DFT results

1. spinel Dy₂MgS₄: r2SCAN heat of formation -2.19 eV atom⁻¹
2. beta-NbON: r2SCAN+rVV10 heat of formation -2.05 eV atom⁻¹
3. tetragonal AgZn₂GaSe₄ in No. 121: r2SCAN heat of formation -0.69 eV atom⁻¹
4. Bi4MgTe7 in P-3m1: HSEsol heat of formation -0.37 eV atom⁻¹
5. orthorhombic Sc₄CP₂ in No. 55: r2SCAN heat of formation -1.22 eV atom⁻¹
6. alpha-SrUO₄: HSE06 heat of formation -3.35 eV atom⁻¹; vs lab value: formation enthalpy -1989.6 kJ/mol (α, 298.15 K, critically selected value from earlier measurements)
7. rhombohedral ZnIn₂SnO₆ in No. 146: HSE06 heat of formation -1.58 eV atom⁻¹
8. Ca4Ru6O19 in I23, no spin: r2SCAN heat of formation -1.67 eV atom⁻¹
9. tetragonal Mg₂Mn₆CN in No. 123: r2SCAN heat of formation -0.18 eV atom⁻¹
10. Zr2Se in Pnnm: r2SCAN+rVV10 heat of formation -1.09 eV atom⁻¹
11. L10 PtCd: r2SCAN heat of formation -0.42 eV atom⁻¹
12. tetragonal ScHfTi₂Sb₂ in No. 107: r2SCAN heat of formation -0.70 eV atom⁻¹